Computed values

tetragonal LaW2Si2C in P4/mmm | r2SCAN | bulk modulus B: 187 GPa
tetragonal BaAg2GeS4 in I-42m | DD-RSH-CAM with spin-orbit coupling | offset of the lowest direct gap above the band gap calculated with DD-RSH-CAM: 0.51 eV
cubic ordered Ga0.25Al0.75Sb in P-43m, (311) facet | r²SCAN+rVV10 | surface energy: 0.84 J m-2
monoclinic Ta2Te2O11 in C2/c, neutral oxygen vacancy defect, O-rich regime | r²SCANh | E_form: 2.55 eV
hexagonal Cr3TeSe3 in P63/m | r2SCAN | area-weighted mean surface energy from the Wulff construction: 0.34 J m-2 | relative area of the most exposed facet family in the Wulff construction: 53 % | flatness of the equilibrium crystal habit: 1 | elongation of the equilibrium crystal habit: 1.9 | Wulff crystal sphericity: 0.89 | 5 nm particle formation energy: -0.564 eV/atom
rhombohedral BaSrSc2Zn6 in R3m | r²SCAN+rVV10 | heat of formation: -0.33 eV/atom
orthorhombic Ca4Ga6O12(O2) in Fmm2 | HSE06 | calculated bandgap: 4.24 eV
BeSiN2 in Pna21 | HSE06 | calculated lowest direct bandgap: 5.50 eV | density: 3.27 g/cm3 | energy above the convex hull of competing phases: -139 meV per atom [experiment: BeSiN2 (wurtzite, P63mc): density = 3.24 g/cm³ (calculated from lattice parameters, X-ray)]